Formula, Space group, System, Functional, Remark, Result
"phenol adsorbed on bare Si(100), with buckled dimers (p(2×2))", -, "coverage 0.85 per nm², intact", r2SCAN+rVV10, -, "substrate deformation energy E_def,sub 0.46 eV; adsorbate distortion energy 2.43 eV; interaction term of the adsorption energy, with adsorbate and surface in their deformed geometries -4.56 eV; nonlocal dispersion contribution to the adsorption energy -0.38 eV"
quartz (silicon dioxide), "P3_221, no. 154", "nearest-neighbor F_O–Va_Si pair, charge 0, C1 symmetry, local vibrational mode: the highest of 2, mainly a stretch of O-O, in a phonon gap", HSE06 at r2SCAN's lattice, "its lab check passed, but had no case like this", harmonic wavenumber ν̃ 1067 1/cm
an O vacancy holding one H in amorphous InGaZnO4 (cooled at 270 K/ps), -, mean over 5 sites with 1 In + 1 Ga + 2 Zn around the site, HSE06, "a learned potential made the glass; not checked against measurements; leaves out levels buried in the valence band; some of its traps are shallow in r2SCAN, and may ionise in a larger cell", "occupied defect-state KS energy minus CBM energy, charge -1 -0.87 eV"
gas-phase addition of H2 to MoO2I2 to form Mo(OH)2I2, -, -, transition-state theory with Eckart tunneling on ωB97M-V//ωB97X-D3(BJ), "not checked against measurements; needs a change of spin, so may be far slower; may be far slower at low pressure; a path in another spin may be far faster", log10 of the HPL rate coefficient (cm³ molecule⁻¹ s⁻¹) on the singlet PES at 100 °C -40.6; log10 of the HPL rate coefficient (cm³ molecule⁻¹ s⁻¹) on the singlet PES at 200 °C -35.8; log10 of the HPL rate coefficient (cm³ molecule⁻¹ s⁻¹) on the singlet PES at 300 °C -32.0; log10 of the HPL rate coefficient (cm³ molecule⁻¹ s⁻¹) on the singlet PES at 400 °C -29.2
the reaction HCl* → Cl* + H* on Rh(111) precovered with 6.0 I per nm², -, 1.01 nm² cell, harmonic transition-state theory on rev-vdW-DF2, this method missed its lab check on clean surfaces' barriers; any barrier to entering the layer is left out, "log10 of the reactive sticking probability at 300 °C, assuming no blocking by the layer -0.2"
adsorbed SiH4 on a NiSi(111) surface terminated by nickel and silicon and already carrying 1.9 acetylacetonate ligands per square nanometer, -, "1.54 nm² cell, acac: acetylacetonate", rev-vdW-DF2, this method missed its lab check on clean surfaces; the clean surface's cell may differ in width, change in adsorption energy relative to the clean surface (positive = weaker binding) -0.04 eV
Cu (copper), "Fm-3m, no. 225", sulfur at a substitutional copper site at the extrinsic stacking fault on the (111) plane, PBEsol on r2SCAN geometries, not checked against measurements, segregation energy at the site closest to the fault plane (negative = bound) -0.160 eV
clean Ru(0001) surface, -, "tetrakis(dimethylamido)hafnium adsorbed on a full inhibitor layer of butanoic acid (bound by nPrCOOH → C4H7O2* + ½ H2; 6.3 per nm²), 1.57 nm² cell, gas at 10 Pa", transition-state theory on r2SCAN+rVV10, not checked against measurements; with estimated vibrations, "log10 of the fractional coverage of physisorbed or chemisorbed intact molecules in equilibrium with the gas at 250 °C, not counting reactions -10.6"
alpha-Al2O3, R-3c, "As on O's site, charge 0, spin 1/2, about C2 symmetry, nucleus: Al with 5 O at 1.76 to 2.17 Å and 1 As at 2.15 Å, 2.15 Å from the atom with the most spin, mean of 2 alike", PBEsol on HSE06 geometries, the isotropic part lacks core polarization, isotropic ²⁷Al HFCC -18.9 MHz; axial part b of the aluminum-27 hyperfine interaction (A∥ = A_iso + 2b) 0.85 MHz
step from cyclo[CCHCHCHCHCH]* and O* (initial state) to cyclo[CCCHCHCHCH]* and OH* (final state) on the Mo(321) facet, -, -, r2SCAN+rVV10//rev-vdW-DF2, not checked against measurements, ΔE_rxn (species adsorbed separately) 0.19 eV
NbP2 (niobium diphosphide), "C2/m, no. 12", -, r2SCAN+rVV10//rev-vdW-DF2, not checked against measurements, harmonic Gibbs free energy of formation at 200 °C from solid Nb and black phosphorus -0.760 eV/atom; harmonic Gibbs free energy of formation at 300 °C from solid Nb and black phosphorus -0.753 eV/atom; harmonic Gibbs free energy of formation at 400 °C from solid Nb and black phosphorus -0.746 eV/atom
gaseous Ta(NEtMe)2⁻, -, "triplet, anion of: bis(ethylmethylamido)tantalum", B2GP-PLYP-D3(BJ)//ωB97X-D3(BJ), "the singlet is spin-contaminated, so the true gap is probably about twice this; a ground state's spin is unsure; spin-contaminated", triplet-to-singlet electronic energy change 0.07 eV
amorphous HfO2 with 6.7 OH per nm², -, "reaction [C4H9S]* + Hf(OtBu)4 → OtBu* + [C4H9S]Hf(OtBu)3 (Hf(OtBu)4 = tetrakis(tert-butoxo)hafnium) at a full inhibitor layer of butanethiol (bound by BuSH + OH* → C4H9S* + H2O; 3.3 per nm²), 1.19 nm² cell, gas at 10 Pa", transition-state theory on rev-vdW-DF2//r2SCAN+rVV10, "not checked against measurements; crowded by its periodic images; from a constrained structure, not a true saddle; one patch of a glass that a learned potential made; with estimated vibrations", base-10 logarithm of the unimolecular rate constant from the adsorbed state in s⁻¹ at 250 °C -10.8
KNbO3 (perovskite), -, "(001) film at +2% biaxial strain, space group Amm2", LDA, not checked against measurements, "strain energy referenced to the fully relaxed, stress-free cell 31.3 meV per formula unit; mean in-plane stress σ_∥ (tension positive) 4.2 GPa"
"initially bare monoclinic ZrO2(-111), after replacing 5.3 O per nm² by 2 Br each", -, 1.33 nm² cell, r2SCAN+rVV10, "a rebuilt layer, which a real surface needn't reach", "initial mean Bader charge of surface Zr later bonded to 1 added Br 2.67 e; mean Bader charge of surface Zr bonded to 1 added Br, after modification 2.64 e; pre-modification average Zr–O back-bond distance (bonds that remain unbroken) at surface Zr sites that bind 1 added Br 2.160 Å; mean bond distance from surface Zr carrying 1 added Br to its back-bonded O neighbors, intact bonds, after modification 2.146 Å"
Si2ON2 (disilicon dinitride oxide), "Cmc2_1, no. 36", Rh_Si defect, r2SCAN with HSE06 band edges, less sure for a partly filled d or f shell; the host's gap may be too narrow, (0/+1) donor level above the valence band 1.67 eV; (0/+1) donor level below the conduction band 4.95 eV; (-1/0) acceptor level above the valence band 3.06 eV; (-1/0) acceptor level below the conduction band 3.55 eV; (-2/-1) double acceptor level above the valence band 4.33 eV; (-2/-1) double acceptor level below the conduction band 2.28 eV